{"compound": "reaction Ti(CH3NCH2)(N(CH3)2)2(Cp)* → Ti(N(CH3)2)2(Cp)* + CH3NCH2* on N/Ti-terminated TiN(100)", "method": "r2SCAN+rVV10//rev-vdW-DF2", "remark": "the same calculation in rev-vdW-DF2 missed its lab check", "activation energy from the adsorbed reactant [eV]": 1.66}
{"compound": "reaction Si(CH3)(OC(CH3)(CHC(CH3)(O)))* → acac* + SiCH3* on Ru(0001)", "system": "acac: acetylacetonate", "method": "r2SCAN+rVV10//rev-vdW-DF2", "remark": "the same calculation in rev-vdW-DF2 missed its lab check", "activation energy from the adsorbed reactant [eV]": 0.48}
{"compound": "elementary step NH2N* + * → NHN* + H* on Ir(211)", "method": "optB88-vdW//rev-vdW-DF2", "remark": "the same calculation in rev-vdW-DF2 missed its lab check", "activation energy from the adsorbed reactant [eV]": 0.82}
{"compound": "reaction Mo((CH3)3CN)(N(CH3)2)* → Mo((CH3)3CN)* + N(CH3)2* on Mo(110)", "method": "r2SCAN+rVV10//rev-vdW-DF2", "remark": "the same calculation in rev-vdW-DF2 missed its lab check", "activation energy from the adsorbed reactant [eV]": 0.73}
{"compound": "decomposition of adsorbed CNH to adsorbed NH and adsorbed atomic carbon on Si-terminated CoSi2(111)", "method": "rev-vdW-DF2", "remark": "this method missed its lab check; the surface itself rearranges", "activation energy from the adsorbed reactant [eV]": 1.59}
{"compound": "SiI2N(CH3)2(ads) → N(CH3)2(ads) + SiI2(ads) on Si-terminated t-MoSi2(112)", "method": "r2SCAN+rVV10//rev-vdW-DF2", "remark": "the same calculation in rev-vdW-DF2 missed its lab check", "activation energy from the adsorbed reactant [eV]": 0.30}
{"compound": "decomposition of SiCl2OCH(CH3)2* into CH3CH(CH3)O* + SiCl2* on the Si-terminated (021) facet of TiSi2 in the C49 structure (cell axes a < c < b)", "method": "rev-vdW-DF2", "remark": "this method missed its lab check", "activation energy from the adsorbed reactant [eV]": 0.52}
{"compound": "(CH3)3CNH* → (CH3)3CN* + H* on the N-terminated ε-TaN(10-11) surface", "method": "optB88-vdW//rev-vdW-DF2", "remark": "the same calculation in rev-vdW-DF2 missed its lab check", "activation energy from the adsorbed reactant [eV]": 0.80}
{"compound": "CH2CH* → C2H2* + H* on the Mo/N-terminated β-Mo2N(001) surface", "method": "optB88-vdW//rev-vdW-DF2", "remark": "the same calculation in rev-vdW-DF2 missed its lab check", "activation energy from the adsorbed reactant [eV]": 0.36}
{"compound": "elementary step CH3N(CH3)CHC(CH2)O* + * → CH3N(CH2)CHC(CH2)O* + H* on Cu(111)", "method": "rev-vdW-DF2", "remark": "this method missed its lab check", "activation energy from the adsorbed reactant [eV]": 0.79}
{"compound": "elementary step SiH2F* + * → SiH2* + F* on Rh(211)", "method": "r2SCAN+rVV10//rev-vdW-DF2", "remark": "the same calculation in rev-vdW-DF2 missed its lab check; a bond is so stretched that an adsorbate may be little more than its pieces; only an estimate, as no saddle converged; the slab's lower magnetic state isn't used", "activation energy from the adsorbed reactant [eV]": 1.21}
{"compound": "SiHCl3_ads → SiHCl2_ads + Cl_ads on silicon-terminated tetragonal WSi2(112)", "method": "RPBE//rev-vdW-DF2", "remark": "the reactant is unbound in this method, so this means little", "activation energy from the adsorbed reactant [eV]": 0.67}
{"compound": "dissociation of adsorbed N(CH3)2 into adsorbed CH3NCH2 and an adsorbed H atom on Si-terminated MnP-type RhSi(011) (axes b < a < c)", "method": "r2SCAN+rVV10//rev-vdW-DF2", "remark": "the same calculation in rev-vdW-DF2 missed its lab check", "activation energy from the adsorbed reactant [eV]": 0.86}
{"compound": "surface reaction C2H5* → CH3CH* + H* on the Al-terminated γ-TiAl(110) surface", "method": "r2SCAN+rVV10//rev-vdW-DF2", "remark": "the same calculation in rev-vdW-DF2 missed its lab check; the slab's lower magnetic state isn't used", "activation energy from the adsorbed reactant [eV]": 0.69}
{"compound": "elementary step SiHCl3* + * → SiCl3* + H* on W(110)", "method": "optB88-vdW//rev-vdW-DF2", "remark": "the same calculation in rev-vdW-DF2 missed its lab check; it probably has a faster way to split; the saddle is mainly another motion than the bond's breaking", "activation energy from the adsorbed reactant [eV]": 0.11, "apparent activation energy relative to the gas-phase reactant [eV]": -0.47}
{"compound": "cyclo[CH(SiI3)CHCHCHCH](ads) → C5H5(ads) + SiI3(ads) over Ni/Si-terminated NiSi (111)", "method": "r2SCAN+rVV10//rev-vdW-DF2", "remark": "the same calculation in rev-vdW-DF2 missed its lab check", "activation energy from the adsorbed reactant [eV]": 0.75, "apparent activation energy relative to the gas-phase reactant [eV]": -1.67}
{"compound": "reaction Al(C2H5)2(acac)* → Al(C2H5)2* + acac* on Al-terminated RuAl(100)", "system": "acac: acetylacetonate", "method": "RPBE//rev-vdW-DF2", "remark": "only an estimate, as no saddle converged", "activation energy from the adsorbed reactant [eV]": 1.55, "apparent activation energy relative to the gas-phase reactant [eV]": 0.80}
{"compound": "the reaction CH3NH* → CH3N* + H* on Co(0001)", "method": "RPBE//rev-vdW-DF2", "activation energy from the adsorbed reactant [eV]": 0.63}
{"compound": "surface reaction H2O* → OH* + H* on the Ni-terminated δ-Ni2Si(100) surface (axes b < a < c)", "method": "rev-vdW-DF2", "remark": "this method missed its lab check", "activation energy from the adsorbed reactant [eV]": 1.00, "apparent activation energy relative to the gas-phase reactant [eV]": 0.34}
{"compound": "the reaction Al(CH2CHCH2)Cl* → AlCl* + CH2CHCH2* on Al/Co-terminated CoAl(110)", "method": "rev-vdW-DF2", "remark": "this method missed its lab check", "activation energy from the adsorbed reactant [eV]": 0.11}
{"compound": "*CCCCC → *CCC + *C2 on the Si-terminated (10-12) facet of TaSi2", "method": "rev-vdW-DF2", "remark": "this method missed its lab check; the surface itself rearranges", "activation energy from the adsorbed reactant [eV]": 0.90}
{"compound": "reaction Ti(N(CH3)2)* → Ti(CH3NCH2)* + H* on Si-terminated TiSi(210) (axes b < c < a)", "method": "rev-vdW-DF2", "remark": "this method missed its lab check; the barrier may be too low, as DFT didn't follow the whole path", "activation energy from the adsorbed reactant [eV]": 0.72}